Calculated properties

r²SCAN+rVV10 gives a single F adatom on Pt(111) (remark: this method missed its lab check on barriers; the program warned about an electronic state) a minimum activation energy for surface diffusion by hopping of 0.170 eV.

optB88-vdW//rev-vdW-DF2 gives the reaction Zr(N(CH3)2)3(Cp)* → Zr(N(CH3)2)2(Cp)* + N(CH3)2* on Si-terminated ZrSi2(021) (axes c < a < b) (remark: the same calculation in rev-vdW-DF2 missed its lab check) a reaction barrier measured from the adsorbed reactant of 0.39 eV and an Ea,app (from the gas-phase reactant) of -1.10 eV.

r²SCAN on HSE06 geometries predicts that a nearest-neighbor O_As–H_i pair in ZB gallium(III) arsenide (charge +1, spin 1/2, about Cs symmetry, nucleus: As with 4 Ga at 2.45 Å, 6.09 Å from the atom with the most spin, mean of 2 alike) (remark: this charge is never the stable one) has an atomic spin population (Voronoi partitioning) of 0.018 electrons.

dielectric-dependent range-separated hybrid r²SCAN predicts that an adatom of Cl on the S face on free-standing monolayer MoSSe (Janus 2H) (remark: such values missed their lab check) has a trap level Et − Ev (0/+) of 0.88 eV, a trap depth Ec − Et (0/+) of 1.72 eV, a vacuum-aligned ε(+1/0) of -5.46 eV, a trap level Et − Ev (-/0) of 1.74 eV, a trap depth Ec − Et (-/0) of 0.85 eV and a vacuum-aligned ε(0/-1) of -4.59 eV.

rev-vdW-DF2 predicts that the Langmuir–Hinshelwood step CoCl2* + Si* → CoCl* + SiCl* on Si-precovered (16.1 Si per nm²), Si-terminated CoSi2(111) (periodic surface cell of 1.12 square nanometres) (remark: this method missed its lab check on clean surfaces' barriers; it may split as it lands; the barrier may be too low, as DFT didn't follow the whole path; DFT didn't follow the whole path) has an activation barrier with respect to the separately adsorbed reactants of 0.29 eV.

r²SCAN+rVV10 gives the etch step *Ti + *NH2 + HF(g) → *Ti-F + NH3(g) (HF turning NH2 into NH3; once the site has reacted with 2 HF) on bare TiN(100) surface (in-plane supercell area: 1.16 nm2) (remark: not checked against measurements; other bonds change too) a lowest reaction energy found among the sites, separated reactants to separated products of -0.73 eV.

DFT-HSE06 predicts that Be on Si's site next to Ti on Si's site in 4H-SiC [P63mc] (4H polytype, charge -1, spin 1/2, on the hexagonal site of Si and the quasi-cubic site of Si, about C1 symmetry, nucleus: Si with 4 C at 1.86 to 1.90 Å, 1.86 Å from the atom with the most spin, the 2nd highest in isotropic coupling's size of 3 such) has an atomic spin population (Voronoi partitioning) of 0.004 electrons, a spin-up minus spin-down s occupation in the atom's PAW sphere of -0.003 electrons, a local p-channel spin population (PAW-sphere projection) of -0.007 electrons and a d-projected spin magnetization within the atom's PAW sphere of 0.009 electrons.

DD-r²SCAN + one-dimensional multiphonon theory with HSE06 coupling gives a nearest-neighbor O_N–H_i pair in w-aluminum nitride (total magnetization (μB): 0 for q = +2, 1 for q = +1, metastable minimum for q = +2) (remark: one charge is never the lowest (negative U); the pair isn't bound at some charges; the carrier changes its orbital on the way; one vibration describes it poorly; from an extrapolated curve; near or past the s-wave limit, so it only shows fast capture; such values missed their lab check badly, and real capture can be far faster) a direct non-radiative multiphonon capture cross-section for electrons at 300 K, defect initially in charge state +2 of 2e-13 cm².

r²SCAN+rVV10 on rescaled PBEsol geometries gives tungsten as a solute on the (0001) face of Ru (ruthenium metal) [P6_3/mmc, no. 194] (W adatom bound to the close-packed B-type step ({111}-like microfacet), one atom per 8.1 Å of step, unreconstructed stepped (01-19) surface, alternating A- and B-type steps, average terrace width 10.5 Å) a W magnetic moment of 0.0 μ_B.

r²SCAN ΔSCF on r²SCAN+rVV10 geometries gives a surface O atom (bonded to 2 Al, and to Ni of the adsorbate; accepting an H bond from O; 0.1 Å below the adsorbate-free surface's top heavy atom) beside the adsorbed product of the step O-H* + NiCp2 → O-Ni(C5H5)* + CpH on hydroxylated α-Al2O3(0001) surface with 15.3 bridging OH groups per nm² (surface concentration Γ = 0.73 nm⁻²) (remark: its lab check passed, but had no case like this; the product may have lower forms) an O 1s BE (vs. E_vac of the adsorbate-free surface, one-point calibration to experiment) of 532.89 eV, an O 1s binding energy shift relative to the substrate peak of -1.35 eV, an initial-state contribution to the O 1s core-level shift relative to the substrate peak of -1.25 eV and a final-state contribution to the O 1s core-level shift relative to the substrate peak of -0.10 eV.

DFT-r2SCAN predicts that an O atom (bonded to 1 Ga and 3 Zn; 3.02 Å from the defect) at an O vacancy holding one H (charge -1; as H on metal; the missing O was bonded to 2 In, 1 Ga and 1 Zn; nearest metals In at 2.0 Å, In at 2.2 Å, Zn at 2.5 Å, Ga at 3.0 Å and Zn at 3.1 Å) in amorphous oxide with a metal composition of In:Ga:Zn = 2:1:3 (remark: not checked against measurements; a learned potential made the glass; metals trap two of the electrons, and in HSE06 such forms are almost never as stable as charge +1; without the cell's charged background, about 0.2 eV higher per unit of positive charge; with the core hole its sign may differ) has an initial-state O 1s core-level shift (CLS) from the mean O binding energy in the defect-free film of 0.17 eV and an initial-state contribution to the O 1s binding energy shift, referenced to the same atom with no defect present of 0.04 eV.

ωB97M-V//r²SCAN+rVV10 gives GaEt3 adsorbed on fluorinated bixbyite Y2O3(111), with 3.1 bridging F per nm² (coverage 0.52 per nm², intact) (remark: not checked against measurements) an adsorption energy (negative if bound) of -1.99 eV.